DFT results

With GGA-PBEsol, we obtain for Mn at the Cu position (Mn_Cu) in Au-Cu compound Au₃Cu [No. 221] (25% Mn-doped) a DOS within ~0.4 eV of EF of 0.343 states/eV per atom, a spin polarization P close to the Fermi level of -18.51 %, a total magnetization of the cell of 4.624 μ_B and a largest on-site spin moment of 4.183 μ_B.
Calculations on the neutral Si vacancy (V_Si) in FeB-type HfSi [No. 62] (supercell size: 32 atoms) with r²SCAN yield a DOS within ~0.4 eV of EF of 0.382 states/eV per atom.
Calculations on titanium copper antimonide (Ti₅CuSb₂) [No. 15] with HSE yield a DOS within ~0.4 eV of EF of 0.735 states/eV per atom.
Calculations on the neutral Mo vacancy (V_Mo) in Nb-Mo compound Nb₃Mo₂ [No. 139] (supercell size: 25 atoms) with GGA-PBEsol yield a DOS within ~0.4 eV of EF of 0.845 states/eV per atom.
With HSE, we obtain for the Ta-Cr-Co compound Ta₂CrCo [No. 123] a DOS within ~0.4 eV of EF of 0.549 states/eV per atom.
Calculations on Sb at the Si position (Sb_Si) (site 6 of 6) in CGe₇Si₈ [No. 8] (1/24 substitution) with GGA-PBEsol yield a DOS within ~0.4 eV of EF of 0.133 states/eV per atom.
Calculations on the Mo-Co-Al compound MoCo₃Al₂ [No. 123] with GGA-PBEsol yield a DOS within ~0.4 eV of EF of 0.580 states/eV per atom.
With r²SCAN, we obtain for In at the Ru position (In_Ru) in Ru-Ni-Ag compound Ru₂NiAg [No. 65] (1/18 substitution) a DOS within ~0.4 eV of EF of 1.274 states/eV per atom.
With OFR2, we obtain for La5NiTe2 [Pbam] a DOS within ~0.4 eV of EF of 1.187 states/eV per atom.
With GGA-PBEsol, we obtain for ordered YAs₀.₂₅Sb₀.₇₅ [No. 65] a DOS within ~0.4 eV of EF of 0.167 states/eV per atom.
Calculations on Co at the Cr position (Co_Cr) in molybdenum chromium carbide (MoCrC₂) [No. 194] (12.5% Co-doped) with GGA-PBEsol yield a DOS within ~0.4 eV of EF of 0.560 states/eV per atom.
With HSE, we obtain for the neutral Sc vacancy (V_Sc) (5-fold site) in P₃SSc₈Te₃ [No. 166] (supercell size: 30 atoms) a DOS within ~0.4 eV of EF of 0.405 states/eV per atom.
Calculations on a neutral Ir vacancy in BaPtIrGe2 [I-4m2] (25-atom cell) with r²SCAN yield a DOS within ~0.4 eV of EF of 0.390 states/eV per atom.
Calculations on Ba3Ti2InO9 [P-3m1] with r²SCAN yield a DOS within ~0.4 eV of EF of 0.453 states/eV per atom, a spin polarization P close to the Fermi level of -45.26 % and a largest on-site spin moment of 0.235 μ_B.
With HSE12, we obtain for the neutral Au vacancy (V_Au) (next to 3 In and 6 Sc) in Sc-Au-In compound ScAuIn [No. 189] (supercell size: 27 atoms) a DOS within ~0.4 eV of EF of 0.248 states/eV per atom.
Calculations on Zr substituting for W in HfNb3WC5 [R3m] (1 in 4) with r²SCAN yield a DOS within ~0.4 eV of EF of 0.284 states/eV per atom.